Mg4In3Bi (space group Pmma)
functional: DFT (r2SCAN)
elastic shear modulus: 8.8 GPa
Young's modulus: 24.7 GPa
Poisson's ratio σ: 0.41
mass density: 5.65 g/cm3
incompressibility K: 44.8 GPa
universal anisotropy factor A<sub>U</sub>: 0.07

Sr2Ca2Bi2Se (space group I4/mmm)
functional: r2SCAN+rVV10 shifted to the HSE06 gap
long-wavelength refractive index: 3.17
ion-clamped dielectric constant: 10.0
index of refraction at 589 nm: 3.77
birefringence Δn at long wavelengths: 0.141
Δn(589 nm): 0.130
direct-transition absorption onset at α = 1 × 10⁴ cm⁻¹: 1.15 eV

Cs<sub>2</sub>NbBr<sub>2</sub>Cl<sub>4</sub> (space group I4/mmm, No. 139)
functional: r2SCAN+rVV10 shifted to the HSE06 gap
ordinary refractive index at 589 nm: 1.78
refractive index n<sub>c</sub> at 589 nm: 1.70

NbVWMo2 (space group P21/m)
functional: DFT (r2SCAN)
real part ε<sub>1</sub> of the complex permittivity for 633 nm light: -2.4
imaginary part of the dielectric function at 633 nm: 27

CaV<sub>2</sub>F<sub>12</sub> (space group P-1, No. 2)
functional: r2SCAN+rVV10
bulk modulus B: 18 GPa

La<sub>3</sub>IrGe<sub>3</sub> (space group C2/m, No. 12)
functional: DFT (r2SCAN)
net magnetic moment μ: 0.13 μB per atom

Ce<sub>2</sub>Pt<sub>4</sub>Si<sub>2</sub>P (space group Cm, No. 8)
functional: DFT (r2SCAN)
average Bader charge of Ce: 1.69 e
average Bader charge of Pt: -1.11 e
average Bader charge of Si: 0.70 e
average Bader charge of P: -0.33 e

ReTeS (space group F-43m, No. 216)
functional: r2SCAN shifted to the HSE06 gap+SOC
long-wavelength refractive index: 3.91
ion-clamped dielectric constant: 15.3
index of refraction at 589 nm: 4.45
direct-transition absorption onset at α = 1 × 10⁴ cm⁻¹: 0.93 eV
computed optical absorption onset relative to E<sub>g</sub>: 0.48 eV
direct-transition absorption onset at α = 10 × 10⁴ cm⁻¹: 1.57 eV

Cs2BiSb2 (space group Fmmm)
functional: r2SCAN+rVV10
electron DOS effective mass: 3.4 m_0
effective density of states in the conduction band at 300 K: 1.6e+20 cm^-3
gap to the next-higher conduction band: 0.01 eV
effective mass (holes): 0.51 m_0
valence band DOS mass: 0.48 m_0
effective DOS N<sub>v</sub> (T = 300 K): 8.4e+18 cm^-3

Cs2AgCl7 (space group I4/mmm)
functional: r2SCAN+rVV10
conduction-band effective mass: 0.52 m_0

MnAl3 (space group P42/mnm)
functional: r2SCAN+SOC
magnetocrystalline anisotropy coefficient: 0.23 MJ/m³
magneto-crystalline anisotropy energy E<sub>MCA</sub>: 0.092 meV per magnetic atom

CsCuNpS<sub>3</sub> (space group Cmcm, No. 63)
functional: r2SCAN+rVV10
electron DOS effective mass: 2.8 m_0
effective density of states in the conduction band at 300 K: 1.2e+20 cm^-3
energy separation to the next conduction band of the same spin: 0.00 eV
exchange splitting between the conduction band minima of the two spin channels: 0.65 eV
effective mass (holes): 2.7 m_0
valence band DOS mass: 3.8 m_0

ScNbSnC (space group P6<sub>3</sub>mc, No. 186)
functional: DFT (r2SCAN)
abs. cross section per particle volume (small sphere in water, 400–700 nm): 12 μm²/μm³
abs. cross section per particle volume (small sphere in water, 700–1350 nm): 5.3 μm²/μm³

Ca<sub>6</sub>Ag<sub>5</sub>Zn (space group Cmmm, No. 65)
functional: DFT (r2SCAN)
abs. cross section per particle volume (small sphere in water, 400–700 nm): 45 μm²/μm³
abs. cross section per particle volume (small sphere in water, 700–1350 nm): 6.9 μm²/μm³

Cs<sub>2</sub>CeO<sub>3</sub> (space group Cmc2<sub>1</sub>, No. 36)
functional: DFT (r2SCAN)
C44: 19.8 GPa
C55: 6.6 GPa
C66: 9.9 GPa

K2Ce2InS6 (space group C2/m)
functional: r2SCAN+rVV10
saturation magnetization: 0.038 T
electron spin polarisation at ε<sub>F</sub>: 100 %